Simulation summary

We ran r2SCAN meta-GGA on V2Ru3Ir3 in Pm, #6 and found that its average volume per atom is 13.6 Å³/atom.